DFT results

crystal	space group	method	G0W0 quasiparticle lifetime of electrons 15 eV above the conduction band minimum [fs]
ordered Mg₀.₂₅Zn₀.₇₅Te	I4̄2m	G₀W₀@r²SCAN	0.55